First-principles data

| crystal | system | theory | remark | ΔE_elec of reaction [eV] | ΔG_rxn (200 °C, each gas at 1 bar) [eV] | ΔG_rxn (300 °C, each gas at 1 bar) [eV] | ΔG_rxn (400 °C, each gas at 1 bar) [eV] |
|---|---|---|---|---|---|---|---|
| reaction Rh(C2H4)2Cp(g) + 2 Al(C2H5)3(g) → RhAl(s) + Al(C2H5)2Cp(g) + 5 C2H4(g) + C2H6(g) + H2(g) | - | rev-vdW-DF2 | this method missed its lab check, putting depositions too far uphill | -0.23 | -3.80 | -4.46 | -5.11 |
| reaction NiCp(NO)(g) + Si2H6(g) → NiSi2(s) + 1/3 CpH(g) + 2/3 C2H2(g) + HCN(g) + CO(g) + 10/3 H2(g) | - | rev-vdW-DF2 | this method missed its lab check, putting depositions too far uphill | 0.23 | -2.81 | -3.37 | -3.93 |
| reaction [Al(N(CH3)2)3]2(g) + Ti(N(CH3)2)2Cl2(g) → TiAl(s) + Al(N(CH3)2)Cl2(g) + 1/2 HN(CH3)2(g) + 13/2 CH3NCH2(g) + 3 H2(g) | - | rev-vdW-DF2 | this method missed its lab check, putting depositions too far uphill | 11.68 | 3.88 | 2.50 | 1.11 |
| reaction 2 Zn(C2H5)2(g) + MoO2I2(g) → Mo(s) + 2 Zn(C2H5)I(g) + C2H4(g) + 2 CO(g) + 3 H2(g) | - | r2SCAN+rVV10//rev-vdW-DF2 | this method missed its lab check, putting depositions too far uphill | 3.41 | -0.45 | -1.11 | -1.77 |
| reaction Ru(MeCp)2(g) + CH3CH(CH3)OH(g) → Ru(s) + CH3C(CH3)O(g) + 4 CH3CCH(g) | - | RPBE//rev-vdW-DF2 | this method missed its lab check, putting depositions too far uphill | 6.14 | 2.87 | 2.27 | 1.67 |
| reaction 2 Rh(acac)3(g) + 9 Al(CH3)3(g) → Rh2Al9(s) + 6 CH3CHCH2(g) + 6 C2H4(g) + 15/2 C2H2(g) + 12 CO(g) + 24 H2(g) | acac: acetylacetonate | optB88-vdW//rev-vdW-DF2 | this method missed its lab check, putting depositions too far uphill | 41.08 | 7.76 | 2.01 | -3.74 |
| reaction Al3Sc(s) + AlI3(g) → ScI3(s) + 4 Al(s) | - | r2SCAN+rVV10//rev-vdW-DF2 | this method missed its lab check, putting depositions too far uphill | -2.00 | -1.14 | -0.98 | -0.82 |
| the reaction Rh(acac)(cod)(g) + 3/4 CH3CH2OH(g) → Rh(s) + 7/4 CH2CO(g) + 5 C2H4(g) + CO(g) | acac: acetylacetonate, cod: 1,5-cyclooctadiene | optB88-vdW//rev-vdW-DF2 | this method missed its lab check, putting depositions too far uphill | 6.25 | 0.62 | -0.42 | -1.45 |
| reaction Sc(Me-amd)3(g) + 3/2 [AlH(CH3)2]2(g) → Al3Sc(s) + 3 CH3CHNCH3(g) + 3/2 C2H4(g) + 3 HCN(g) + 3 H2(g) + 3 CH4(g) | Me-amd: N,N'-dimethylacetamidinate | r2SCAN+rVV10//rev-vdW-DF2 | this method missed its lab check, putting depositions too far uphill | 9.58 | 1.94 | 0.53 | -0.87 |
| reaction 3 NbSi2(s) + NbH3Cp2(g) → 4 NbC(s) + 6 SiC(s) + 13/2 H2(g) | - | r2SCAN+rVV10//rev-vdW-DF2 | this method missed its lab check, putting depositions too far uphill | -4.55 | -8.54 | -9.11 | -9.70 |
| reaction Ir(acac)3(g) + Al(CH3CH(CH2)CH3)3(g) → IrAl(s) + 9/2 CH2CCHCCH(g) + 3/2 CO2(g) + 3 CO(g) + 15 H2(g) | acac: acetylacetonate | rev-vdW-DF2 | this method missed its lab check, putting depositions too far uphill | 26.43 | 7.28 | 4.08 | 0.87 |
| net deposition reaction Ta(CH₃O)₅ (g) + 3 Al(CH₃)₃ (g) -> Al₃Ta (s) + 5 CO (g) + 3 H₂ (g) + 9 CH₄ (g) | - | rev-vdW-DF2 | this method missed its lab check, putting depositions too far uphill | 4.46 | -3.72 | -5.20 | -6.65 |
| the reaction Ti(N(CH3)2)3Cp(g) + 3 Al(C2H5)3(g) → Al3Ti(s) + 3 CH3NCH2(g) + 23/2 C2H4(g) + 7/2 H2(g) | - | r2SCAN+rVV10//rev-vdW-DF2 | this method missed its lab check, putting depositions too far uphill | 13.49 | 2.81 | 0.89 | -1.02 |
| reaction Ir(EtCp)(cod)(g) + 15 (CH3)2NNH2(g) → Ir(s) + 15 CH3NCH2(g) + 15 HCN(g) + 51/2 H2(g) | cod: 1,5-cyclooctadiene | rev-vdW-DF2 | this method missed its lab check, putting depositions too far uphill | 28.49 | -6.64 | -12.41 | -18.26 |
| the reaction 3 MoH2Cp2(g) + SiCl4(g) + 8 H2(g) → Mo3Si(s) + 3 CpH(g) + 15/2 C2H4(g) + 4 HCl(g) | - | RPBE//rev-vdW-DF2 | this method missed its lab check, putting depositions too far uphill | -0.16 | -2.44 | -3.14 | -3.79 |
| reaction Ni(iPr-dad)2(g) + 2 SiH2Cl2(g) → NiSi(s) + SiCl2(g) + 2 CH3CN(g) + 5 C2H2(g) + 2 HCN(g) + 8 H2(g) + 2 HCl(g) | iPr-dad: 1,4-diisopropyl-1,4-diazabutadiene | optB88-vdW//rev-vdW-DF2 | this method missed its lab check, putting depositions too far uphill | 21.54 | 7.06 | 4.55 | 2.02 |